Relaxed structures from a DFT study of these cases:
- an O vacancy with added N near the interface of amorphous HfO2 on amorphous In3GaZn2O8
- an O vacancy near the interface of amorphous HfO2 on amorphous In3GaZn2O8

They can include metastable forms and reference structures, such as a clean host or a free molecule. Learned potentials proposed many of the starting structures, and made any amorphous part.

A periodic cell (Ga10Hf40In30NO159Zn20, charge +5), relaxed in r2SCAN:
260
Lattice="11 0 0 0 11 0 0 0 26.6804" pbc="T T T"
O 8.073 1.449 0.087
O 4.567 5.62 0.23
In 1.7 9.238 0.171
O 4.427 0.21 0.593
O 3.471 8.241 0.573
Ga 0.976 4.14 0.74
O 10.565 5.374 0.902
O 7.837 10.301 0.888
O 0.324 7.853 1.083
Zn 5.09 1.921 1.187
In 9.825 2.033 1.291
O 7.103 5.344 1.541
O 8.822 7.563 1.518
Zn 6.899 7.411 1.565
In 9.855 9.473 1.845
O 2.053 5.141 1.923
In 4.649 9.575 1.918
O 0.878 10.309 1.855
O 0.713 2.733 1.972
In 3.773 6.498 1.957
In 8.989 5.416 2.391
Ga 0.836 6.525 2.37
In 1.89 1.058 2.495
O 3.644 2.255 2.534
O 6.525 2.333 2.504
O 9.337 0.449 2.624
Zn 7.369 0.512 2.622
Zn 6.083 4.161 2.678
O 5.357 7.73 2.717
O 9.227 3.336 2.864
O 2.239 7.45 3.112
O 3.16 10.466 3.18
Zn 3.152 3.915 3.394
O 5.85 10.664 3.405
O 4.694 5.144 3.456
O 10.612 6.043 3.654
In 1.605 9.22 3.84
Zn 4.411 0.898 3.933
O 10.373 9.154 3.922
Zn 7.901 2.613 4.132
In 0.065 3.604 4.131
O 0.709 1.398 4.322
O 7.972 5.709 4.266
In 9.964 0.175 4.673
In 5.751 6.724 4.689
In 9.281 7.455 4.745
O 7.326 8.223 4.663
O 1.935 4.117 4.81
O 7.975 0.767 4.93
In 6.663 9.985 5.368
O 3.543 1.417 5.506
O 7.043 3.201 5.745
O 9.754 3.712 5.672
O 3.842 7.025 5.665
Ga 8.058 4.779 5.939
O 1.859 9.286 5.861
In 1.596 1.241 6.316
In 2.645 5.395 6.318
O 4.769 9.789 6.306
O 6.344 5.673 6.368
O 10.736 0.102 6.573
O 9.861 8.071 6.601
Ga 3.403 8.539 6.621
Zn 5.489 3.654 6.936
Ga 4.282 0.472 6.956
In 7.607 1.502 7.075
Zn 0.353 9.204 7.087
O 7.507 10.416 7.204
O 5.561 1.651 7.447
O 8.856 5.408 7.482
O 0.985 5.651 7.461
O 3.848 4.341 7.556
In 10.596 4.063 7.723
O 2.743 0.323 7.902
O 0.894 2.357 7.95
Ga 9.137 7.148 7.994
O 9.126 2.403 8.085
Zn 6.323 6.154 8.21
O 2.899 8.14 8.34
In 10.334 0.649 8.607
O 6.35 4.161 8.79
O 7.52 7.639 8.758
O 0.523 9.836 8.918
Zn 1.463 6.783 9.017
In 7.041 9.738 9.113
O 10.432 7.112 9.303
Zn 2.113 2.045 9.435
Zn 5.423 1.376 9.489
O 7.309 1.274 9.636
In 4.334 4.515 9.632
In 2.652 9.87 9.573
O 4.992 10.436 9.578
In 8.038 3.46 9.749
O 9.067 10.105 9.727
O 10.071 4.32 9.82
O 3.988 2.497 9.91
O 5.272 6.489 9.851
O 2.637 5.697 10.245
Ga 10.514 8.871 10.296
O 10.448 1.274 10.544
O 1.369 8.079 10.745
O 2.327 0.528 10.773
Ga 9.809 5.989 10.793
In 7.003 7.14 11.04
O 8.006 5.337 11.138
In 3.728 7.283 11.072
In 8.523 0.647 11.231
O 1.65 3.014 11.228
O 6.674 9.173 11.192
O 9.171 7.735 11.34
In 10.607 3.096 11.625
O 3.569 9.233 11.628
Ga 5.169 10.192 11.565
O 8.497 2.76 11.745
Zn 0.767 0.439 11.862
In 3.574 1.97 11.976
O 4.058 4.133 12.068
In 2.03 4.847 12.12
O 10.803 9.753 12.098
O 5.457 0.946 12.221
O 10.872 5.319 12.189
O 5.354 6.832 12.535
Zn 8.039 4.289 12.846
In 1.324 8.405 12.821
O 8.072 10.803 13.029
In 9.107 8.873 13.11
O 10.803 1.536 13.174
Ga 5.007 5.154 13.22
O 2.551 6.635 13.228
O 2.605 1.064 13.625
O 6.399 4.108 13.74
O 5.23 9.927 13.706
O 10.683 7.582 13.912
O 1.179 3.964 13.961
O 7.693 7.715 14
Zn 5.847 8.1 13.979
Hf 6.398 0.448 14.222
Zn 3.389 10.412 14.334
O 9.146 4.716 14.373
Hf 10.958 5.657 14.351
Zn 9.766 0.717 14.663
Hf 1.142 2.073 14.699
O 2.23 8.816 14.714
O 5.137 1.953 15.042
O 4.33 5.289 14.972
Hf 3.148 6.963 15.29
O 8.147 0.181 15.436
O 0.51 0.046 15.462
Zn 8.236 6.702 15.481
O 10.303 2.446 15.649
Hf 5.801 3.881 15.686
O 4.867 8.017 15.655
O 1.463 5.922 15.804
O 5.87 10.846 16.223
O 2.37 2.405 16.319
O 7.483 2.692 16.269
Hf 9.143 3.92 16.324
O 6.985 5.382 16.348
O 9.971 5.962 16.286
O 3.189 10.705 16.319
Hf 1.392 9.732 16.617
Hf 4.309 1.274 16.801
O 7.601 7.917 16.987
O 2.519 7.755 17.248
Hf 5.827 8.959 17.192
Hf 7.772 0.844 17.274
O 10.829 8.289 17.266
O 4.774 3.404 17.354
O 10.918 3.948 17.631
Hf 0.605 6.404 17.582
O 9.56 10.698 17.869
Hf 1.72 3.115 18.034
O 8.467 4.525 18.195
Hf 9.069 8.744 18.2
O 5.901 1.289 18.305
Hf 6.96 5.989 18.332
O 5.249 7.333 18.32
O 7.248 10.027 18.417
O 1.708 10.28 18.544
O 2.087 5.011 18.636
O 3.259 1.87 18.706
O 8.894 1.915 18.678
O 4.677 9.803 18.79
Hf 3.441 8.118 19.087
O 0.592 1.881 19.332
Hf 5.156 3.026 19.369
Hf 9.844 3.603 19.394
O 10.627 5.838 19.422
O 8.276 7.142 19.386
O 5.892 4.871 19.556
O 1.424 7.618 19.636
Hf 9.871 0.379 19.763
Hf 2.447 0.479 19.992
O 10.029 9.16 19.966
Hf 6.099 10.96 19.989
O 3.62 6.598 20.44
O 6.684 2.253 20.539
Hf 1.546 5.703 20.523
O 4.462 0.956 20.706
O 8.58 4.531 20.705
O 2.912 9.53 20.781
O 8.072 10.805 20.806
O 0.447 3.965 20.924
O 0.529 0.031 21.038
O 4.06 3.621 20.991
Hf 9.356 6.338 20.985
Hf 0.728 8.926 21.124
O 9.474 2.112 21.228
O 5.869 9.598 21.601
O 2.26 1.741 21.736
O 0.194 6.903 21.843
Hf 7.66 3.2 21.929
Hf 4.501 5.452 21.889
Hf 0.37 2.199 21.966
O 8.027 7.483 22.018
Hf 7.844 9.462 22.298
O 6.522 4.978 22.372
O 2.368 5.566 22.393
Hf 4.089 2.125 22.499
Hf 4.001 9.159 22.554
O 10.078 9.245 22.617
O 1.958 8.582 22.854
O 9.138 5.338 22.995
O 6.112 2.144 23.118
O 4.593 7.233 23.064
O 4.034 0.083 23.18
O 4.161 4.073 23.453
Hf 7.398 6.312 23.616
O 0.47 3.321 23.675
Hf 1.505 6.81 23.673
O 0.191 0.779 23.823
O 8.298 10.605 23.94
O 8.416 2.934 24.023
O 6.789 8.315 24.04
Hf 10.302 10.03 24.351
O 3.266 2.01 24.588
Hf 9.877 4.305 24.552
O 3.867 9.149 24.757
Hf 6.887 1.926 24.892
O 5.844 5.767 24.856
O 0.098 5.929 24.901
O 2.944 6.201 25.007
Hf 1.235 1.98 25.112
Hf 3.894 0.108 25.238
O 5.993 0.169 25.201
O 0.532 8.503 25.207
Hf 3.913 4.306 25.379
Hf 4.611 7.355 25.402
O 8.507 5.697 25.508
O 9.05 8.657 25.573
Hf 7.205 9.528 25.553
O 1.897 0.193 25.949
O 5.672 3.087 26.062
O 10.65 2.957 26.171
O 2.197 3.6 26.179
Hf 10.094 7.087 26.267
Zn 6.659 5.027 26.433
O 9.818 0.043 26.621
N 8.44 0.13 26.551
O 6.059 8.275 26.671

A periodic cell (Ga10Hf40In30NO159Zn20, charge +5), relaxed in r2SCAN:
260
Lattice="11 0 0 0 11 0 0 0 26.6804" pbc="T T T"
O 5.241 3.323 0.02
O 6.018 8.402 0.036
In 1.651 9.247 0.193
O 4.403 5.812 0.301
O 4.468 0.087 0.615
O 3.389 8.264 0.644
O 8.003 10.561 0.65
Ga 0.858 4.122 0.767
O 10.418 5.354 0.878
O 0.243 7.852 1.067
Zn 4.941 1.814 1.207
In 9.579 2.207 1.298
O 7.078 5.351 1.346
Zn 6.771 7.307 1.469
O 8.708 7.616 1.536
In 9.796 9.438 1.848
O 0.774 10.308 1.867
Zn 5.739 4.134 1.988
O 1.91 5.145 1.952
In 4.586 9.519 1.977
O 0.536 2.772 2.066
In 3.623 6.511 2.068
O 6.51 2.303 2.403
In 8.845 5.448 2.396
Ga 0.714 6.536 2.36
In 1.733 1.069 2.502
O 9.255 0.476 2.565
O 3.515 2.18 2.591
Zn 7.303 0.509 2.748
O 5.302 7.672 2.742
O 9.069 3.384 2.936
O 2.09 7.442 3.185
O 3.05 10.449 3.173
O 4.676 5.038 3.334
O 5.767 10.628 3.436
Zn 3.131 3.858 3.467
O 10.493 6.055 3.642
In 1.498 9.239 3.867
O 10.275 9.197 3.946
Zn 4.28 0.83 3.952
Zn 7.537 2.73 4.033
In 10.99 3.642 4.122
O 7.901 5.711 4.306
O 0.624 1.394 4.355
In 5.752 6.601 4.641
In 9.864 0.229 4.665
In 9.207 7.471 4.749
O 7.252 8.193 4.713
O 1.878 4.105 4.841
O 7.861 0.764 4.883
In 6.592 9.951 5.398
O 3.481 1.41 5.539
O 3.819 6.977 5.634
O 9.774 3.798 5.731
O 7.04 3.188 5.794
O 1.82 9.285 5.88
Ga 8.056 4.765 5.97
In 1.531 1.221 6.325
In 2.617 5.372 6.337
O 4.708 9.783 6.33
O 6.297 5.624 6.392
O 10.658 0.088 6.574
O 9.841 8.017 6.61
Ga 3.369 8.493 6.59
Ga 4.232 0.47 6.977
Zn 5.468 3.645 6.955
In 7.59 1.481 7.053
Zn 0.298 9.193 7.083
O 7.491 10.399 7.208
O 5.54 1.625 7.452
O 0.981 5.639 7.517
O 3.811 4.301 7.575
O 8.781 5.374 7.566
In 10.581 4.057 7.749
O 2.698 0.334 7.936
O 0.854 2.333 7.973
Ga 9.111 7.121 8.012
O 9.094 2.377 8.103
Zn 6.315 6.133 8.222
O 2.879 8.102 8.319
In 10.31 0.628 8.62
O 6.322 4.124 8.819
O 7.499 7.631 8.778
O 0.507 9.813 8.916
Zn 1.451 6.773 9.053
In 7.025 9.736 9.123
O 10.408 7.084 9.318
Zn 2.116 1.987 9.417
Zn 5.419 1.35 9.488
In 4.318 4.488 9.642
In 2.646 9.823 9.556
O 4.961 10.413 9.588
O 7.296 1.219 9.654
O 9.059 10.08 9.747
In 8.022 3.443 9.759
O 10.065 4.293 9.838
O 3.979 2.465 9.915
O 5.274 6.453 9.873
O 2.634 5.679 10.269
Ga 10.507 8.853 10.3
O 10.457 1.236 10.569
O 1.329 8.036 10.731
O 2.323 0.485 10.762
Ga 9.812 5.965 10.817
In 7.014 7.12 11.042
In 3.763 7.226 11.134
O 1.656 2.968 11.245
O 8.015 5.313 11.17
O 6.646 9.146 11.188
In 8.516 0.617 11.25
O 9.174 7.718 11.361
In 10.602 3.082 11.615
O 3.528 9.187 11.612
Ga 5.137 10.15 11.578
O 8.489 2.73 11.746
Zn 0.799 0.435 11.888
In 3.588 1.942 11.971
O 4.073 4.104 12.08
In 2.042 4.81 12.136
O 10.848 9.735 12.112
O 5.457 0.909 12.224
O 10.886 5.281 12.198
O 5.401 6.796 12.563
In 1.359 8.373 12.821
Zn 8.049 4.25 12.88
O 8.091 10.738 13.036
In 9.152 8.836 13.137
O 10.793 1.515 13.167
Ga 5.018 5.122 13.249
O 2.61 6.619 13.207
O 2.586 0.97 13.568
O 5.201 9.871 13.676
O 6.407 4.077 13.774
O 10.721 7.535 13.902
O 1.218 3.929 13.967
Zn 5.882 8.073 14.007
O 7.731 7.711 14.053
Hf 6.38 0.402 14.216
O 9.196 4.624 14.386
Hf 10.984 5.614 14.374
Zn 3.386 10.359 14.377
Zn 9.77 0.687 14.648
Hf 1.183 2.031 14.687
O 2.238 8.777 14.728
O 4.347 5.277 14.995
O 5.184 1.912 15.054
Hf 3.182 6.968 15.321
O 8.115 0.273 15.403
O 0.518 10.979 15.389
Zn 8.287 6.68 15.516
O 10.377 2.394 15.624
Hf 5.823 3.859 15.727
O 4.913 7.982 15.687
O 1.515 5.91 15.81
O 2.478 2.333 16.217
O 5.846 10.74 16.178
O 7.49 2.716 16.306
O 10.008 5.931 16.261
Hf 9.208 3.857 16.369
O 7.029 5.353 16.362
O 3.154 10.658 16.375
Hf 1.343 9.731 16.648
Hf 4.355 1.191 16.8
O 7.655 7.869 17.037
Hf 5.874 8.911 17.231
Hf 7.847 0.853 17.279
O 2.565 7.773 17.296
O 10.862 8.237 17.298
O 4.678 3.392 17.35
O 0.149 4.03 17.536
Hf 0.65 6.353 17.603
O 9.597 10.625 17.631
Hf 2.01 3.23 17.909
O 8.65 4.566 18.193
O 5.951 1.252 18.267
O 9.238 1.981 18.281
Hf 7.1 5.951 18.33
Hf 9.105 8.752 18.25
O 5.327 7.253 18.363
O 7.299 10.024 18.418
O 1.368 10.562 18.54
O 3.368 1.814 18.677
O 2.212 5.105 18.678
O 4.683 9.735 18.775
O 0.873 2.043 19.124
Hf 3.545 8 19.141
Hf 10.477 0.453 19.286
Hf 5.205 2.956 19.376
Hf 10.089 3.587 19.359
O 6.107 4.7 19.447
O 8.388 7.125 19.44
O 10.716 5.789 19.462
O 1.494 7.625 19.69
O 10.157 9.314 19.89
Hf 6.16 10.929 20.023
Hf 2.56 0.549 20.084
O 6.781 2.157 20.457
Hf 1.568 5.682 20.581
O 3.674 6.541 20.552
O 9.816 1.908 20.724
O 8.747 4.435 20.672
O 2.939 9.549 20.748
O 4.523 0.989 20.753
O 7.969 10.737 20.877
O 0.694 0.073 21.044
O 0.511 3.928 21.006
Hf 9.38 6.276 21.049
O 4.245 3.626 21.081
Hf 0.776 8.955 21.117
O 5.82 9.521 21.599
O 2.286 1.835 21.757
Hf 7.544 3.345 21.801
O 0.179 6.901 21.855
Hf 0.299 2.11 22.044
O 8.043 7.47 22.021
Hf 4.413 5.456 22.114
Hf 7.843 9.447 22.294
O 6.455 5.035 22.358
O 2.321 5.542 22.482
Hf 4.115 2.151 22.602
Hf 4.006 9.162 22.607
O 10.061 9.247 22.593
O 1.962 8.568 22.863
O 8.973 5.268 23.02
O 4.116 0.1 23.205
O 6.222 2.231 23.159
O 8.882 2.59 23.223
O 4.635 7.254 23.168
O 4.149 4.042 23.616
Hf 7.315 6.373 23.651
Hf 1.411 6.796 23.74
O 0.259 0.707 23.829
O 0.441 3.268 23.784
O 6.814 8.409 24.018
O 8.357 10.725 23.989
Hf 10.386 9.961 24.331
Hf 7.517 1.62 24.477
Hf 9.704 4.144 24.539
O 3.256 1.976 24.644
O 3.917 9.187 24.803
O 10.988 5.822 24.872
O 5.816 5.783 24.973
O 2.857 6.264 25.043
O 6.124 0.293 25.247
Hf 1.245 1.957 25.166
O 0.531 8.415 25.179
Hf 3.987 0.141 25.285
O 8.456 5.92 25.416
Hf 4.527 7.344 25.515
O 8.074 3.202 25.608
Hf 3.87 4.332 25.58
O 9.046 8.732 25.564
Hf 7.156 9.538 25.561
O 1.948 0.15 25.982
Zn 6.901 4.662 26.214
Hf 10.019 7.039 26.209
O 10.647 2.85 26.257
O 2.134 3.579 26.262
O 9.965 10.989 26.459
N 8.747 0.442 26.627

A periodic cell (Ga10Hf40In30NO159Zn20, charge +5), relaxed in r2SCAN:
260
Lattice="11 0 0 0 11 0 0 0 26.6804" pbc="T T T"
O 6.113 8.329 0.13
In 1.607 9.21 0.19
O 4.366 0.091 0.581
Ga 0.961 4.18 0.629
O 4.491 5.456 0.554
O 7.948 10.728 0.555
O 10.271 5.358 0.742
O 3.351 8.165 0.677
Zn 4.916 1.861 1.142
O 0.072 7.937 1.075
In 9.524 2.565 1.214
O 7.088 5.599 1.466
O 1.805 5.468 1.608
O 0.752 10.455 1.708
Zn 6.799 7.554 1.8
In 9.778 9.634 1.821
O 0.548 2.969 2.046
Zn 5.698 4.368 2.026
In 4.495 9.541 1.983
O 6.441 2.521 2.307
In 3.573 6.361 2.28
Ga 0.683 6.699 2.345
O 8.601 7.937 2.321
O 9.201 0.719 2.417
In 1.703 1.208 2.43
In 8.875 5.566 2.46
O 3.556 2.214 2.565
Zn 7.265 0.716 2.742
O 5.15 7.704 2.835
O 9.064 3.523 2.99
O 2.97 10.514 3.145
O 2.061 7.565 3.188
O 5.763 10.699 3.329
O 4.689 5.004 3.58
O 10.543 6.117 3.634
Zn 4.244 0.774 3.94
In 1.454 9.34 3.922
O 10.31 9.472 3.941
Zn 7.483 2.925 3.987
Zn 3.504 3.473 4.099
In 0.074 3.849 4.103
O 0.67 1.53 4.32
O 7.912 5.849 4.354
In 9.843 0.486 4.586
In 9.088 7.723 4.585
O 7.808 0.886 4.793
O 1.968 4.343 4.772
In 5.701 6.693 4.768
O 7.102 8.281 4.886
O 3.492 1.727 5.414
In 6.559 10.117 5.378
O 9.849 3.907 5.724
O 3.784 7.177 5.67
O 7.084 3.309 5.775
O 1.785 9.508 5.917
Ga 8.128 4.877 5.967
O 4.607 10.066 6.158
In 1.48 1.288 6.316
In 2.608 5.553 6.367
O 10.57 0.244 6.528
O 6.306 5.689 6.451
O 9.805 8.1 6.495
Ga 3.349 8.716 6.601
Ga 4.221 0.732 6.912
Zn 5.511 3.822 6.98
Zn 0.186 9.325 7.038
In 7.593 1.616 7.051
O 7.45 10.549 7.186
O 5.546 1.807 7.435
O 0.968 5.777 7.525
O 3.802 4.42 7.558
O 8.793 5.462 7.586
In 10.604 4.171 7.76
O 2.711 0.477 7.856
Ga 9.118 7.232 7.947
O 0.851 2.43 7.961
O 9.095 2.504 8.094
Zn 6.342 6.237 8.264
O 2.918 8.249 8.315
In 10.291 0.743 8.613
O 7.513 7.751 8.742
O 6.323 4.225 8.852
O 0.494 9.927 8.865
Zn 1.461 6.903 9.059
In 7.022 9.837 9.108
O 10.387 7.208 9.288
Zn 2.093 2.113 9.426
Zn 5.417 1.451 9.492
O 7.296 1.31 9.63
In 4.309 4.584 9.641
In 2.639 9.934 9.552
O 4.955 10.514 9.568
O 9.054 10.172 9.726
In 8.042 3.542 9.756
O 10.091 4.382 9.849
O 3.969 2.558 9.902
O 5.276 6.557 9.884
O 2.638 5.784 10.27
Ga 10.494 8.948 10.284
O 10.44 1.323 10.56
O 2.312 0.58 10.744
O 1.329 8.169 10.717
Ga 9.815 6.057 10.793
In 7.021 7.21 11.043
O 8.015 5.398 11.147
In 3.767 7.32 11.149
In 8.506 0.704 11.238
O 1.647 3.057 11.23
O 6.642 9.23 11.17
O 9.166 7.796 11.363
O 3.543 9.281 11.634
Ga 5.145 10.242 11.559
O 8.495 2.813 11.737
In 10.607 3.141 11.652
Zn 0.773 0.476 11.862
In 3.575 2.008 11.968
O 4.059 4.17 12.068
In 2.031 4.885 12.124
O 10.808 9.795 12.122
O 5.448 0.978 12.227
O 10.877 5.373 12.197
O 5.404 6.843 12.57
Zn 8.031 4.335 12.844
In 1.324 8.428 12.817
O 8.066 10.825 13.014
O 10.806 1.548 13.182
Ga 5.027 5.16 13.235
O 2.603 6.676 13.193
In 9.13 8.906 13.153
O 2.595 1.061 13.593
O 6.402 4.084 13.74
O 5.234 9.935 13.7
O 10.704 7.595 13.93
O 1.168 3.966 13.951
Zn 5.878 8.124 14
O 7.726 7.751 14.06
Hf 6.426 0.428 14.239
Zn 3.39 10.42 14.325
O 9.138 4.714 14.38
Hf 10.95 5.659 14.36
Zn 9.805 0.681 14.669
Hf 1.163 2.071 14.705
O 2.247 8.803 14.72
O 4.342 5.263 14.985
O 5.141 1.906 15.051
Hf 3.176 6.953 15.292
O 8.204 0.072 15.428
O 0.558 0.029 15.473
Zn 8.234 6.649 15.497
O 10.314 2.408 15.632
Hf 5.814 3.828 15.688
O 4.9 7.992 15.668
O 1.478 5.912 15.772
O 7.505 2.604 16.22
O 5.92 10.786 16.223
O 2.411 2.367 16.314
Hf 9.147 3.867 16.326
O 9.991 5.901 16.309
O 3.216 10.668 16.315
O 7.01 5.308 16.373
Hf 1.421 9.681 16.619
Hf 4.363 1.197 16.82
O 7.644 7.809 17.046
O 2.559 7.695 17.236
Hf 5.884 8.888 17.218
Hf 7.837 0.752 17.262
O 10.878 8.21 17.277
O 4.844 3.346 17.387
O 10.959 3.859 17.622
Hf 0.642 6.319 17.581
O 9.639 10.583 17.86
Hf 1.77 3.022 18.047
O 8.469 4.414 18.201
Hf 9.131 8.641 18.239
O 5.976 1.21 18.303
O 5.294 7.255 18.328
Hf 6.981 5.903 18.377
O 7.321 9.954 18.42
O 8.964 1.814 18.63
O 2.115 4.934 18.604
O 1.825 10.139 18.563
O 3.331 1.77 18.704
O 4.742 9.734 18.779
Hf 3.469 8.063 19.076
O 0.67 1.742 19.284
Hf 5.225 2.906 19.382
Hf 9.892 3.49 19.383
O 10.659 5.742 19.428
O 8.318 7.019 19.426
O 1.45 7.533 19.632
Hf 9.992 0.288 19.738
O 5.875 4.813 19.664
Hf 2.544 0.361 20.018
O 10.105 9.055 19.992
Hf 6.209 10.899 20.007
O 3.618 6.479 20.361
Hf 1.595 5.611 20.498
O 6.731 2.095 20.577
O 4.526 0.823 20.715
O 8.618 4.393 20.678
O 3.021 9.396 20.811
O 8.189 10.724 20.803
O 0.527 3.853 20.893
O 4.08 3.418 20.968
Hf 9.399 6.177 21.025
O 0.633 10.898 21.028
O 9.599 1.993 21.13
Hf 0.824 8.809 21.144
O 6.008 9.514 21.579
Hf 4.584 5.279 21.722
O 2.32 1.614 21.777
O 0.245 6.766 21.866
Hf 0.43 2.119 21.99
Hf 7.745 3.076 21.969
O 8.107 7.376 22.018
Hf 7.972 9.366 22.27
O 6.515 4.743 22.362
O 2.474 5.441 22.35
Hf 4.184 1.983 22.517
Hf 4.193 8.929 22.562
O 10.19 9.134 22.632
O 5.07 7.02 22.744
O 2.148 8.355 22.859
O 8.989 5.091 23.019
O 6.188 2.097 23.239
O 4.168 10.881 23.168
O 4.212 3.959 23.442
Hf 7.182 6.258 23.504
Hf 1.575 6.609 23.65
O 0.446 3.221 23.707
O 0.264 0.68 23.782
O 8.621 2.57 23.806
O 6.903 8.299 23.966
O 8.406 10.472 23.981
Hf 10.392 9.968 24.33
O 3.32 1.844 24.543
Hf 9.728 4.106 24.636
O 0.121 5.732 24.836
O 4.146 8.921 24.783
Hf 7.035 1.927 24.999
O 3.051 6.133 25.004
Hf 1.327 1.908 25.079
O 5.811 5.706 25.085
O 0.562 8.357 25.144
Hf 3.986 10.95 25.199
O 6.109 0.135 25.27
O 8.498 6.008 25.298
Hf 4.046 4.175 25.373
Hf 7.195 9.404 25.483
O 1.944 0.005 25.801
Hf 4.534 7.206 25.864
O 9.115 8.787 25.873
O 5.512 2.866 26.095
Hf 10.144 6.989 26.079
O 10.84 2.886 26.209
O 8.255 3.32 26.221
O 2.308 3.494 26.205
O 9.8 0.299 26.372
N 8.566 0.494 26.414
Zn 7.131 4.961 26.35
